Compound & Symmetry & System & Method & Remark & Result \\
\hline
V4Mo5 & C2/m, no. 12 & - & DFT (r2SCAN) & - & unit-cell edge length a 9.324 angstrom; lattice constant b 4.303 angstrom; lattice parameter c 7.985 angstrom; ρ 8.703 g/cm³; nearest-neighbor distance averaged over all atoms 2.636 angstrom; lattice parameter β (conventional cell) 125.5 ° \\
Co3Ni & I4/mmm & (100) surface, 7.0 Å film & hybrid DFT (HSE06) & - & magnetic moment 1.67 μB/atom \\
YCuP (11-20) & P-6m2, no. 187 & slab thickness = 9.7 Å & HISS & - & average DOS within approximately ±0.2 eV of the Fermi level 0.475 states/eV per atom \\
BaRh2Si2 & P21/c, no. 14 & - & hybrid DFT (HSE06) & doubtful: it includes the strain energy of another functional's geometry & formation energy -1.05 eV per atom \\
Ga3AlN3P & Pm, no. 6 & point defect Zn_{Ga} (site 1 of 3), substituted fraction x = 1/12 & DFT-PBEsol & - & computed occupied-unoccupied gap 0.000 eV \\
GaBAs2 & P3m1 & (11-20) surface, 7.3 Å film & hybrid DFT (HSE06) & - & E_surf 0.42 J m⁻² \\
CuHfNS (11-20) & R-3m, no. 166 & slab thickness = 3.6 Å & DFT (r2SCAN) & - & nearest-neighbor distance averaged over all atoms 2.084 angstrom; geometric slab thickness excluding atomic radii 2.401 angstrom; shortest interatomic distance d_min 2.001 angstrom \\
SnSi8C & Cm & (010) surface, 5.6 Å film & DFT (LDA) & - & computed energy gap 0.00 eV \\
CsZn4P2As & P4/mmm & neutral As vacancy, 32-atom cell & DD-RSH-CAM & doubtful: a hybrid seldom loses a moment, so this one has probably kept a false state from its start & computed width of the largest electronic gap close to E_F 0.489 eV; computed occupied-unoccupied gap 0.000 eV; total spin magnetic moment of the cell 0.000 μB; largest atomic spin magnetic moment 0.000 μB \\
Ga4AlP2As3 & Imm2 & - & DFT (r2SCAN) & - & computed width of the largest electronic gap close to E_F 1.595 eV; computed occupied-unoccupied gap 1.595 eV \\
Heusler LiNi2Ge & - & point defect Au_{Ni}, substituted fraction x = 1/16 & MACE-MPA-0 (machine-learned potential) & - & ΔE_sub 0.72 eV \\
In3AsSSe2 & Pmn21, no. 31 & point defect Sb_{As}, substituted fraction x = 1/4 & PBEsol+D3(BJ) & doubtful: it includes the strain energy of another functional's geometry & ΔE_sub 0.60 eV \\